First-principles data

* Pb solute at the Σ9(221)[1-10] STGB in fcc Al, solute swapped for an Al atom 3.9 Å from the plane of the boundary, one per 0.96 nm² of boundary area: r2SCAN meta-GGA (remark: this method missed its lab check) segregation energy ΔE_seg from a bulk Al substitutional site (negative if bound) -0.22 eV